Crystal & Symmetry & Case & Method & Remark & Result \\
\hline
rhombohedral AlLaO$_{3}$ & - & C-for-La substitution (CLa) & r2SCAN with HSE06 band edges & a charge may not be stable; this method missed its lab check & lowest charge state that is stable -3 e \\
S diffusion along the Σ19 (331)[1-10] symmetric tilt grain boundary in fcc Cu & - & - & DFT (r2SCAN) & this method missed its lab check & energy of S in the substitutional position above its ground-state configuration there 0.01 eV; ΔE(S_Cu–V_Cu) vs. the lowest-energy S configuration there 0.40 eV; relative energy of the S interstitial or interstitialcy, referenced to the most stable S state there 0.00 eV \\
V_Si near the interface of HfO$_{2}$/SiO$_{2}$ on Si(001) & - & 4.4 Å into the silicon beneath its SiO$_{2}$-covered top (001) surface (interface 1), position bonded to 4 Si & hybrid DFT (HSE06) & one site in one model; a nearby site is lower; a lower state of another sort isn't counted; the defect moves or rebonds away from this site; this method missed its lab check & thermodynamic transition level ε(-1/-2) relative to the Si valence band maximum 0.97 eV; (-1/-2) charge transition level below the CBM of Si 0.16 eV; (-1/-2) charge transition level above the VBM of amorphous SiO$_{2}$ 4.93 eV; E$_{C}$ − E$_{t}$ (-1/-2, a-SiO$_{2}$) 2.54 eV; (-1/-2) charge transition level above the VBM of amorphous HfO$_{2}$ 4.17 eV; E$_{C}$ − E$_{t}$ (-1/-2, a-HfO$_{2}$) 1.38 eV \\
gas-phase Pt(C$_{2}$H$_{4}$)(CO)⁺ production via e⁻ + Pt(C$_{2}$H$_{4}$)(CO)$_{2}$ → Pt(C$_{2}$H$_{4}$)(CO)⁺ + CO + 2e⁻ & - & - & CCSD(T)//ωB97X-D3(BJ) & not checked against measurements & thermodynamic threshold energy at 0 K 9.64 eV \\
initially clean buckled-dimer Si(100)-p(2×2) with 13.5 F atoms added per nm² & - & one impact of a neutral 25 eV Ne atom, along the surface normal, aiming point 0.1 Å from the uppermost Si atom, trajectory missing F 0.8 Å above the top by 1.30 Å and F 0.6 Å above the top by 1.50 Å, 0 K slab, depth d > 0 below the host's highest atom, d < 0 above it & r2SCAN molecular dynamics & one trajectory, not a mean & lattice kinetic energy of the slab at time 235.8 fs 7.47 eV \\
C diffusion along the coincidence interface of Cu(111) with two sheets of graphene & - & lattice-matched at 12:13 surface cells with a 16.1° twist, mismatch strain of -1.5% and -1.5% taken up by graphene & r2SCAN+rVV10 & the same calculation in r2SCAN missed its lab check; an idealized interface & activation energy for diffusion along [$\bar{1}$01] (including any defect formation energy) 0.36 eV; activation energy for diffusion along [1$\bar{2}$1] (including any defect formation energy) 0.36 eV; activation energy in the easiest direction minus the bulk value -0.82 eV; effective boundary activation energy with segregation, Q$_{gb}$ + E$_{seg}$, minus the bulk activation energy (lowest-Q direction) -1.07 eV \\
trimethylsilylated α-cristobalite SiO$_{2}$(101) (2.4 OSiMe3/nm², 2.4 OH/nm²) & - & band of the symmetric Si-C stretch of CH3 bonded to Si (one mode per cell) at the reacting site after the step O-H* + SiMe3(NMe2) → O-SiMe3* + HNMe2, cell area 1.6 nm² & rev-vdW-DF2 & such values missed their lab check in r2SCAN+rVV10; one of several forms of this termination; the product may have lower forms; less sure, as it couples to atoms that were held & harmonic vibrational frequency 585 cm^-1 \\
alpha-Ga$_{2}$O$_{3}$ & - & Ca-for-Ga substitution (CaGa) & DD-RSH-CAM & the carriers may be the host's own; a charge may not be stable; the host's gap may be too wide; this method missed its lab check & charge-state transition level (2+/+) referenced to the VBM 1.27 eV; charge-state transition level (2+/+) under the CBM 4.63 eV \\
periclase (MgO) & - & N–N complex (NO–NO), charge +3, C2v symmetry, local vibrational mode: the highest of 2, mainly a stretch of N-N & RPBE at r2SCAN's lattice & its lab check passed, but had no case like this & harmonic frequency 1747 cm^-1 \\
unmodified nickel (111) & - & ordered monolayer of the alcohol C8H18O (R-OH → RO* + ½ H2, R = octyl), 4.81 molecules per square nanometre, with 1 in the computational cell & BEEF-vdW on rev-vdW-DF2 geometries & not checked against measurements & energy change per molecule on reaction of the gas with the uncoated surface (negative if energy is released) -0.74 eV; surface work function prior to functionalisation 5.27 eV \\
hexagonal BN & - & B–Mg complex (BN–MgB), at the measured lattice, charge 0, spin 1/2, about C1 symmetry, nucleus: N with 3 B at 1.42 to 1.47 Å, 2.72 Å from the atom with the most spin & r2SCAN on HSE06 geometries & in a test radical the isotropic part was over 25% off the all-electron value & ¹⁴N isotropic hyperfine coupling constant 2.01 MHz; ¹⁴N dipolar HFCC A$_{dip}$ (A∥ = A$_{iso}$ + 2A_dip) 1.82 MHz \\
substitutional Si on the Ga site near the interface of Al$_{0.25}$Ga$_{0.75}$N grown pseudomorphically on GaN(0001) & - & 4.2 Å into the Al0.25Ga0.75N from interface 1, the Ga face, (0001), of GaN against Al0.25Ga0.75N & DFT (r2SCAN) & one site in one model; shallow levels aren't counted & stable charge from the valence band maximum to the conduction band minimum of GaN 1 e \\
TaSi2 & P6222 & C trapped at a vacancy of Si, C next to 5 Si and 5 Ta & PBEsol on rescaled r2SCAN geometries & not checked against measurements & binding energy of interstitial carbon to the vacancy excluding ZPE (positive for attraction) 2.24 eV; E$_{b}$(C–vacancy) for interstitial C (positive = bound, incl. r²SCAN ZPE) 2.34 eV \\
monoclinic HfO$_{2}$ & - & Ti–Zr complex (TiHf–ZrHf), charge +1, spin 1/2, about C1 symmetry, nucleus: O with 1 Zr at 2.03 Å and 2 Hf at 2.07 to 2.15 Å, 2.75 Å from the atom with the most spin & hybrid DFT (HSE06) & - & ¹⁷O isotropic hyperfine coupling constant -6.08 MHz; electron–nuclear dipolar coupling constant T for ¹⁷O (A∥ = A$_{iso}$ + 2T) -6.35 MHz; C$_{Q}$(¹⁷O) 0.86 MHz; EFG asymmetry parameter η 0.48; Voronoi spin population of the atom 0.035 electrons; N$_{s}$↑ − N$_{s}$↓ in the atom's PAW sphere 0.001 electrons \\
amorphous In-Ga oxide (In:Ga = 3:1) & - & O atom (bonded to 3 In; 1.70 Å from the defect) at interstitial H (charge -1; as a hydroxyl; nearest metals In at 2.6 Å, In at 2.6 Å, In at 3.0 Å, In at 3.0 Å and Ga at 3.2 Å) & HSE06 on r2SCAN geometries & such values missed their lab check; a learned potential made the glass; it may ionize in a larger cell; metals trap two of the electrons, and in HSE06 such forms are almost never as stable as charge +1; includes a lasting rearrangement of the glass & ¹⁷O NMR quadrupolar coupling parameter C_Q 3.52 MHz \\
SiF$_{3}$CH$_{3}$(a) → CH$_{3}$(a) + SiF$_{3}$(a), CoSi$_{2}$(110), Co/Si termination & - & - & harmonic transition-state theory on r2SCAN+rVV10//rev-vdW-DF2 & the same calculation in rev-vdW-DF2 missed its lab check on barriers; DFT didn't follow the whole path & log10(k$_{f}$/s⁻¹) at 200 °C 2.2; log10(k$_{f}$/s⁻¹) at 300 °C 3.8; log10(k$_{f}$/s⁻¹) at 400 °C 4.9; log10 of the backward rate constant in site⁻¹ s⁻¹ at 300 °C and unit coverages 1.1; log10 of the probability of reaction per surface impingement from the gas at 300 °C -8.7 \\